At the revPBE+D3(BJ) level, ZnMg5O6 (C2/m, no. 12) (+0.75% (010) biaxial strain) (remark: doubtful) shows a hole mass (harmonic mean over directions) of 2.207 m_e.
According to LDA, MgNi2Ge (Fm-3m, no. 225) (fixed Ni2MgSn cell) has a net magnetic moment of 0.00 μB per atom.
According to HSE06, TaLaSr2O6 (Pmm2, no. 25) has a computed smallest direct gap of 4.143 eV.
According to GLLB-SC, TlI-type thallium bromide has a hole mass (harmonic mean over directions) of 0.520 m_e. In the lab, TlBr (cubic, Pm-3m) shows a hole mass of 0.7 m_e (polaron).
According to PBE, tin monosulfide (Fm-3m, no. 225) (fixed SnSe cell) has a longitudinal speed of sound in a polycrystal of 3.842 km/s, a transverse speed of sound in a polycrystal of 2.354 km/s and an elastic Debye temperature of 255.7 K. In experiments on unstrained SnS (Pnma), the longitudinal speed of sound is 3715 m/s (ultrasonic pulse echo) and the transverse speed of sound is 1701 m/s, or 1.701 km/s (ultrasonic pulse echo). In experiments on unstrained SnS (orthorhombic, Pnma), the Debye temperature is 270 K (80 K).
According to LDA, HgZnSe2 (P3m1) has a formation energy of -0.39 eV per atom.
According to WC, TaOTe (Pmn21, no. 31) (at 5 GPa) has a density of states within about 0.2 eV of the Fermi level of 0.579 states/eV per atom.
At the PET-OMat-S (machine-learned potential) level, 4H-SiC (P63mc) (started as P63mc) shows an energy relative to the C2 structure of -708.5 meV/atom.